Computed values

According to PET-MAD-S 1.6 (machine-learned potential), the (110) surface of VRu2Ga (Fm-3m) (4.2 Å film) has a surface formation energy of 2.4 J/m2.
According to PET-OMat-S (machine-learned potential), the (11-20) facet of ordered KHgAs<sub>0.5</sub>Sb<sub>0.5</sub> (P3m1) (thickness t = 7.0 Å) has a surface formation energy of 0.2 J/m2.